Simulation summary

Formula  Space group  System  Method  Remark  Result
Mn2PdNi  -  (110) film, about 8 Å thick (on the ordered crystal's own axes), with Cr for the outermost Mn  r2SCAN meta-GGA  -  density of states within about 0.2 eV of the Fermi level 0.687 states/eV per atom; spin polarisation near the Fermi level 11.51 %; largest spin moment on one atom 3.738 μB
PdAuSn8 (010)  C222  5.8 Å thin film  vdW-DF-cx  doubtful: it includes the strain energy of another functional's geometry  surface energy 0.58 J/m2
MgZn2O3  Immm  -  GGA-PBEsol  -  lattice constant a 3.010 Å; lattice constant b 4.251 Å; lattice constant c 9.003 Å
SnGeSeTe  R3m  -  rev-vdW-DF2  -  bulk modulus 35 GPa
marcasite FeS2  Pnnm  neutral V_{Fe}, 48-atom simulation cell  r2SCAN meta-GGA  -  calculated widest gap near the Fermi level 0.560 eV; calculated gap between filled and empty levels 0.219 eV
BAs  P63/mmc  two-dimensional crystal, number of layers: 4  rev-vdW-DF2  -  mean distance to the nearest neighbour 1.956 Å; mean spacing of the layers 3.677 Å
MgTa2O6 (100)  P42/mnm  4.8 Å thin film  GGA-PBE  -  ionization energy 8.05 eV
CuPt-ordered InGaSb2  -  -  GGA-PBE  -  lattice constant a 4.533 Å; lattice constant c 22.25 Å; density 5.385 g/cm³; mean distance to the nearest neighbour 2.734 Å; shortest distance between two atoms 2.688 Å
In3GaSbP3  R3m  -  r2SCAN meta-GGA  -  mean electron effective mass 0.05 m_e
CdMn3Te4 (10-10)  P-3m1  7.3 Å thin film  RPBE  not the ground state  density of states within about 0.2 eV of the Fermi level 0.620 states/eV per atom; spin polarisation near the Fermi level 15.61 %; largest spin moment on one atom 4.186 μB
HgPb3S4  Pm-3m  -  PET-OMat-S (machine-learned potential)  -  bulk modulus 55 GPa
Ge2SbInS5  P3m1  sheet, 2 layers  DFT-LDA  doubtful  ionization energy 5.38 eV
Cd4TeS3  P-43m  -  PET-OMat-S (machine-learned potential)  -  volume 28.5 Å³/atom
PtNi2  P-3m1  neutral Pt-on-Ni antisite, 27-atom cell  GGA-PBE  -  density of states within about 0.4 eV of the Fermi level 1.428 states/eV per atom; spin polarisation near the Fermi level -60.64 %; net spin moment of the cell 14.78 μB; largest spin moment on one atom 0.779 μB
WMoSe3Te  P3m1  neutral Te_{Mo}, supercell size: 24 atoms, reference: pure elements  PBE+D3(BJ)  -  formation energy 4.90 eV
HfSnO4  Cmmm  (100) surface, 6.8 Å film  GGA-PBE  -  surface energy 0.75 J/m2
PtNiCuAl3 (110)  P4mm  8.4 Å thin film  SevenNet-l3i5 (machine-learned potential)  -  surface energy 1.02 J/m2
MoSeTe  P63mc  neutral V_{Se}, supercell size: 24 atoms, reference: pure elements  r²SCAN+rVV10  doubtful: it includes the strain energy of another functional's geometry  formation energy 3.45 eV
Ga6P5As  P3m1  neutral P vacancy (site 3 of 5), 36-atom cell, from the pure elements  GGA-PBE  doubtful: it includes the strain energy of another functional's geometry  formation energy 2.88 eV
Ga6Se5S  -  As_{Se} (site 5 of 5) in a sheet, 1/15 substitution  r2SCAN meta-GGA  -  lattice constant a 3.759 Å; lattice constant b 19.52 Å; height between the outermost atoms 4.793 Å; mean distance from the doped site to its 3 nearest neighbours 2.396 Å; change in area per atom 0.886 %
Bi2SSeTe  R3m  two-dimensional crystal, number of layers: 3  r²SCAN+rVV10  doubtful  ionization energy 6.01 eV
RuNi2Si6  P-3m1  Fe_{Ni}, Fe doping level: 25%  GGA-PBEsol  -  density of states within about 0.4 eV of the Fermi level 0.373 states/eV per atom
TiNbCN  I-4m2  -  GGA-PBEsol  doubtful: it includes the strain energy of another functional's geometry  energy of mixing from TiNbN2 and TiNbC2 in the P4/mmm structure -30.73 meV/atom
La2Bi (100)  I4/mmm  4.6 Å thin film  GGA-PBEsol  -  surface energy 0.91 J/m2